First-principles data

Crystal & Case & Functional & Remark & Surface stress fxx (x along the 2.88 Å cell edge, tensile > 0) [N/m] & Transverse surface stress (90° to the 2.88 Å cell axis, tensile > 0) [N/m] & Absolute shear surface stress along the 2.88 Å lattice vector [N/m] \\
\hline
a free-standing (110) film of 8 cation layers cut from rutile (P42/mnm) GeO2 & bare & r²SCAN+rVV10 & not checked against measurements & 4.38 & -1.73 & 0.00 \\